Calculated properties

## HfCr3N2 [P4mm]
DFT-PBEsol results
remark: doubtful; without LO-TO splitting
top optical phonon: 715 cm⁻¹

## C2H2N6O4 [P2_1/c], under an applied pressure of 4 GPa
rVV10 results
remark: without LO-TO splitting
top optical phonon: 3125 cm⁻¹

## Cs2BaZn2S4 [C2/m]
SevenNet-0+D3(BJ) (machine-learned potential) results
remark: without LO-TO splitting
top optical phonon: 286 cm⁻¹

## Ta4VFe3 [I4/mmm]
MACE-MPA-0 (machine-learned potential) results
remark: without LO-TO splitting
top optical phonon: 240 cm⁻¹

## Zr6RuGa2 [P-62m]
HSEsol results
remark: without LO-TO splitting
top optical phonon: 221 cm⁻¹

## Np2Pt2Sn [P4/mbm]
MACE-MPA-0 (machine-learned potential) results
remark: without LO-TO splitting
top optical phonon: 126 cm⁻¹

## Sn6S2OTe3 [C2/m]
PET-MAD-S 1.6 (machine-learned potential) results
remark: without LO-TO splitting
top optical phonon: 163 cm⁻¹

## Mo7Co [R-3m]
DFT-PBEsol results
remark: not the ground state; without LO-TO splitting
top optical phonon: 238 cm⁻¹

## Yb2PdAuSb2 [P-4m2]
DFT-r2SCAN results
remark: without LO-TO splitting
top optical phonon: 144 cm⁻¹

## Rb2FeBr5 [I4mm]
PET-OMat-S (machine-learned potential) results
remark: not the ground state; without LO-TO splitting
top optical phonon: 266 cm⁻¹

## RbSeO2F [P2_1/m]
SevenNet-0 (machine-learned potential) results
remark: without LO-TO splitting
top optical phonon: 850 cm⁻¹

## KLaHf2O6 [Amm2]
MACE-MPA-0 (machine-learned potential) results
remark: without LO-TO splitting
top optical phonon: 763 cm⁻¹